Within r2SCAN meta-GGA, Sr2Al7Si in P-4m2 is found to have an electrons per atom (filled shells, Al 3p) of 2.4, a band centre from the Fermi level (filled shells, Al 3p) of -3.27 eV, an electrons per atom (filled shells, Si 3p) of 2.9 and a band centre from the Fermi level (filled shells, Si 3p) of -3.61 eV.
Within r2SCAN meta-GGA, SrMnCoP2 in I-4m2 is found to have a net magnetic moment of 0.38 μB/atom.